orthorhombic Sc4Pt3Ge (#25) was studied in TM (remark: doubtful: the cell isn't fully relaxed), where its cell volume per atom equals 18.5 A^3/atom.

Within r²SCAN, the (10-10) facet of trigonal BaMg2FeH8 (#164) (film thickness 7.8 Å) is found to have a valence band maximum below the vacuum level of 3.98 eV.

Within HISS, the (11-20) surface of KIrF6 (R-3m) (15.2 Å film) is found to have a computed VBM–CBM gap of 2.62 eV.

Within r²SCAN, orthorhombic Hf2TiN2O3 (#38) is found to have a cell volume per atom of 13.1 A^3/atom.

Within HSE03, orthorhombic Mn2Fe4CoPd5 (#25) (remark: not the ground state) is found to have a computed VBM–CBM gap of 0.00 eV.

The (010) facet of orthorhombic Y2IrNi (#38) (film thickness 11.6 Å) was studied in r²SCAN, where its computed VBM–CBM gap equals 0.00 eV.

Within HSE06, orthorhombic B10N8AsP (#21) is found to have an energy of mixing ΔE_mix (reference states: B5N4P and B5N4As, both in space group I-4m2) of 1.164 meV atom⁻¹.

Within HSE06, a Hf_Nb^{×} center in orthorhombic HfNb2B4 (#71) (supercell size: 35 atoms, reference: pure elements) (remark: doubtful: it includes the strain energy of another functional's geometry) is found to have a formation energy of 0.08 eV.